- thermal atomic layer deposition of Mo5Si3 from MoF5 followed by SiH4 on the Si-terminated Mo5Si3(110) surface, doses: 10 Pa for 2 s then 100 Pa for 10 s, with 5 s purges: a mean-field microkinetic model on rev-vdW-DF2 (worse than guessing on published processes) (remark: this model missed its lab check; growth from the precursor alone may be false; some by-products' volatility is assumed; saturation is unsure, as dense layers rebuild the surface; self-limited growth, off the film's composition; the amount may depend on the film's assumed reach) net GPC (Mo, 300 °C) 1.3 atoms/nm², net GPC (Si, 300 °C) 2.7 atoms/nm², net GPC (Mo, 400 °C) 5.5 atoms/nm², net GPC (Si, 400 °C) 11 atoms/nm²
- zinc-blende GaAs, nearest-neighbor Se_As–V_As pair, spin magnetic moments of 0 and 1 μB in charge states +2 and +1, respectively: HSE06 (remark: one charge is never the lowest (negative U); the pair isn't bound at some charges; the carrier changes its orbital on the way; one vibration describes it poorly; from an extrapolated curve; such barriers missed their lab check, and real ones can be far lower) classical electron trapping barrier from configuration-coordinate potential energy curves, defect charge +2 before capture 0.02 eV
- PtAl2 (Fm-3m), Be on Al's site, rich limits set by the pure elements or spontaneous vacancies, ignoring other compounds: r2SCAN (remark: not checked against measurements) Be impurity formation energy in the Pt-rich limit, referenced to bulk Be -0.16 eV, Be impurity formation energy in the Al-rich limit, referenced to bulk Be 1.29 eV
- tetragonal rutile SnO2, point defect In_Sn, spin magnetic moments of 2 and 1 μB in charge states +1 and 0, respectively: DD-r2SCAN (remark: from an extrapolated curve; such values missed their lab check) Franck–Condon relaxation energy in charge state +1 after a vertical transition from charge state 0 1.26 eV, dimensionless Huang–Rhys coupling constant S for the defect relaxing in charge state +1 from its charge 0 geometry 42
- O_i near the SiO2/4H-SiC(11-20) interface, 0.6 Å from interface 1 on the a-SiO2 side, q = +2: 2 Si neighbours, q = -2: 2 Si neighbours, EF = E_VBM(4H-SiC), O2 molecule as reference: r2SCAN (remark: one site in one model; its rebonding leaves an atom further out short of a bond; its depth differs with its charge; not checked against measurements) formation energy of the defect with charge q = -1 0.55 eV
- an extra Si atom in amorphous NbN, relaxed from the largest voids, mean over sites: r2SCAN (remark: this method missed its lab check; a learned potential made the glass; other atoms move most in some hops; the glass settled further at some sites; single hops understate the barrier to diffusion) smallest single-jump activation barrier 1.45 eV, saddle-point solution energy of the lowest-barrier hop vs. bulk Si 2.08 eV
- gaseous CoI(CO)2, name: dicarbonyliodocobalt: binary-encounter-Bethe (BEB) theory on G0W0 levels//ωB97X-D3(BJ) (remark: not checked against measurements) ionization rate constant Kiz for Maxwellian electrons at Te = 2 eV 7.9e-16 m³/s, ionization rate constant Kiz for Maxwellian electrons at Te = 3 eV 4.9e-15 m³/s, ionization rate constant Kiz for Maxwellian electrons at Te = 5 eV 2.5e-14 m³/s, ionization rate constant Kiz for Maxwellian electrons at Te = 10 eV 1.1e-13 m³/s
- c-C(O)CH2CH2CHCHCH2CH2CH/Pt(111): RPBE//rev-vdW-DF2 (remark: the same calculation in rev-vdW-DF2 missed its lab check) formation energy relative to H2O(g), CH4(g) and H2(g) 10.26 eV
- monoclinic ZrO2 (P21/c), point defect Tc_Zr, spin magnetic moments of 1 and 0 μB in charge states -4 and -5, respectively: DD-r2SCAN + one-dimensional multiphonon theory with HSE06 coupling (remark: one charge is never the lowest (negative U); the repulsion is overstated; such values missed their lab check badly, and real capture can be far faster) σn(T = 300 K) for direct multiphonon capture of an electron at a defect of charge -4 2.8e-21 cm²
- rhombohedral BaTiO3, point defect Zn_Ba, using elemental reference phases for the atomic chemical potentials: rev-vdW-DF2 with HSE06 band edges (remark: not checked against measurements) ΔHf (EF = E_VBM + Eg/2) 5.59 eV, ground-state defect charge for EF − EV = Eg/2 0.00 e
- amorphous In-Ga-Zn oxide (In:Ga:Zn = 5:1:6), O atom (neighbours Zn at 1.90 Å (which has 3 O), Zn at 1.97 Å (4 O), Zn at 2.04 Å (5 O), In at 2.48 Å (5 O); 2.96 Å from the defect) at interstitial H (charge -1; as H on metal; nearest metals Zn at 1.7 Å, In at 1.9 Å, Zn at 2.2 Å, Zn at 3.3 Å and Zn at 3.3 Å): r2SCAN (remark: not checked against measurements; a learned potential made the glass; usually not the lowest form at this charge; without the cell's charged background, about 0.2 eV higher per unit of positive charge; with the core hole its sign may differ) initial-state O 1s core-level binding energy shift relative to the O average in the defect-free film -0.18 eV, initial-state oxygen 1s core-electron binding energy minus that of the same atom without the defect -0.72 eV
- La3Rh4Ge4 (Immm), crystal structure from r²SCAN, cell edges a, b, c in order of increasing length: LAK + Boltzmann transport with a constant mean free path (remark: the same calculation in r2SCAN missed its lab check; so anisotropic that a polycrystal's value can lie far from the mean) ordinary low-field Hall coefficient RH for B ∥ a at 295 K (negative for electrons) 9.10 ×10⁻¹⁰ m³/C, 295 K ordinary Hall coeff. (low field, B along b, − for electrons, + for holes) 0.227 ×10⁻¹⁰ m³/C, low-field ordinary Hall coefficient RH at 295 K for B ∥ c -3.78 ×10⁻¹⁰ m³/C, directional mean of the ordinary Hall coefficient for ωcτ ≪ 1 at 295 K (RH < 0 for electrons) 1.85 ×10⁻¹⁰ m³/C
- reaction of the F⁻ anion with Ge(OH)3–OGe(OH)3 (model compound for GeO2) that cleaves the Ge–O linkage in water, extra explicit waters: 6, etchant: 1 M, mechanism: associative, path: alternative to the lowest found: r2SCAN-D4/SMD//B3LYP-D4 (remark: this method missed its lab check) effective activation Gibbs energy at 25 °C (maximum rise above the lowest preceding minimum, reactants included) 52.2 kJ mol⁻¹
- polar orthorhombic (Pca21) Hf0.5Zr0.5O2 with Sc on 6.25% of the cation sites and Cl on 3.12% of the anion sites, stress-free, one quasi-random Hf15Zr15Sc2O62Cl2 cell, uniform polarization reversal with the polar and spacer layers swapping roles: r2SCAN+rVV10 (remark: not checked against measurements) ΔEsw (switching barrier) 83.2 meV per formula unit, energy offset of the reversed-polarization state from the starting state, without dopant migration 64.6 meV per formula unit, ferroelectric polarization Ps along c, half of the total reversal 2P_s 48.4 μC/cm²
- Al/W co-doped orthorhombic Pbcn HfO2 with 12.5% Al and 6.25% W on the cation sites, zero external stress, random alloy modelled by one Hf26Al4W2O64 SQS: r2SCAN+rVV10 Bader charge of Al (average) 2.60 e, Bader charge of Hf (average) 2.73 e, Bader charge of W (average) 3.15 e, Bader charge of O (average) -1.37 e
- Sn–O bond cleavage in Sn(CH3)(OH)2-OSn(OH)2CH3 (tin-oxo photoresist cluster model) by NH3 in aqueous solution, 3 extra explicit H2O, [etchant] = 1 M, incoming ligand coordinates to the metal first: ωB97M-V/SMD//B3LYP-D4 (remark: this method missed its lab check; includes the metal's uptake of water; the metal may hold too few waters; forms with a further bridge, which can be much lower, were left out) ΔE_elec of the reactant complex vs. separated reactants -96.5 kJ mol⁻¹, electronic energy of the first transition state (Sn-N bond formation) relative to the separated reactants -67.3 kJ mol⁻¹, ΔE_elec (separated reactants → INT, bond intact, new metal-bound group other than H2O) -107.8 kJ mol⁻¹, TS2 electronic energy (Sn-O bond breaks, vs. free reactants) -88.0 kJ mol⁻¹, Eel(product complex) − Eel(separated reactants) -96.0 kJ mol⁻¹
- hydroxylated α-cristobalite SiO2(101) (single silanols, 4.9 OH/nm²), gain peak (mostly the O-H stretch of hydrogen-bonded OH bonded to Si; the lower in wavenumber of 2 such) in the infrared difference spectrum (after less before, reacting groups only, field normal to the surface, 20 cm-1 line width) of the step O-Hf(C5H5)(NMe2)2* → O-HfH(C5H5)(NMe2)* + MeN=CH2 (earlier: HfCp(NMe2)3 binds at O-H and loses NMe2 as HNMe2), supercell cross-section 1.6 nm²: r2SCAN+rVV10 (remark: not checked against measurements; the product may have lower forms) per-cell gain in infrared absorption intensity, given as that of one equally tall line 43 km/mol
- gas-phase ligand exchange PtH(MeCp)(CH3)2 + BH3 → PtH2(MeCp)(CH3) + BH2CH3: ωB97X-D3(BJ) reacting Pt-C bond length in reactant 1 2.06 Å, Mayer bond order of the reacting Pt-C bond in the first reactant 0.92, Pt Hirshfeld charge (first reactant) 0.41 e, reacting B-H bond distance in reactant 2 1.20 Å, B–H Mayer bond order in the second reactant (reacting bond) 0.98, Hirshfeld (stockholder) charge of boron in the second reactant 0.18 e
- amorphous 1:3:2 indium-gallium-zinc oxide, Ga atom (bonded to 5 O at 1.89 to 1.98 Å), quenched structure 6, no defects: r2SCAN with semicore states (remark: such values missed their lab check; a learned potential made the glass) ⁷¹Ga QCC (C_Q) 15.7 MHz
- amorphous Ga2O3, Ga atom (bonded to 4 O; 3.63 Å from the defect) at interstitial H (charge -1; as a hydroxyl; nearest metals Ga at 2.4 Å, Ga at 2.5 Å, Ga at 2.7 Å, Ga at 2.9 Å and Ga at 3.2 Å): r2SCAN (remark: such values missed their lab check; a learned potential made the glass; metals trap two of the electrons; includes a lasting rearrangement of the glass) ⁷¹Ga QCC (C_Q) 7.8 MHz, asymmetry parameter of the nuclear quadrupole interaction 0.62
- clean (10-10) surface of β-Si3N4, S atom (bonded to H and C, and to Si of the surface) of intact adsorbed EtSH, 0.76 nm⁻² coverage: r2SCAN ΔSCF on r2SCAN+rVV10 geometries (remark: not checked against measurements) S 2p3/2 core-electron binding energy shift (ΔCEBE) relative to S bonded to H and C in the free ethanethiol molecule 2.05 eV, initial-state part of the S 2p3/2 shift (relative to S bonded to H and C in gaseous EtSH) 3.62 eV, final-state (screening) part of the S 2p3/2 shift (relative to S bonded to H and C in gaseous EtSH) -1.57 eV
- MoP (P-6m2), point defect Rh_P, element-rich limits at μi = μi(pure element) or where a vacancy formation energy reaches zero, other compounds neglected: PBEsol on r2SCAN geometries (remark: not checked against measurements) Rh impurity formation energy in the Mo-rich limit, referenced to bulk Rh 2.19 eV, Rh impurity formation energy in the P-rich limit, referenced to bulk Rh 3.71 eV
- the reaction Ta(CH3)3(NH2)Cl2* → Ta(CH3)3(NH)Cl2* + H* on N-terminated ε-TaN(10-11): rev-vdW-DF2 (remark: this method puts whole depositions too far uphill; a bond is so stretched that an adsorbate may be little more than its pieces; a pose with a barely broken bond is lower) ΔrE for separately adsorbed species -1.26 eV
- zinc-blende GaP (F-43m), S on P's site next to a vacancy of Ga, charge -2, atom: Ga with 1 S at 2.35 Å and 3 P at 2.36 Å, 2.3 Å from the defect: PBEsol ΔSCF on r2SCAN geometries (remark: such values missed their lab check, which had only other elements; one k-point can split like atoms by about 0.3 eV) binding-energy shift of the Ga 2p photoemission peak from its position in the defect-free material -0.23 eV